Simulation summary

| formula | space group | case | functional | electron affinity [eV] |
|---|---|---|---|---|
| HgZnSSe (112̄0) | P3m1 | thickness t = 10.1 Å | DFT (PBEsol) | 4.47 |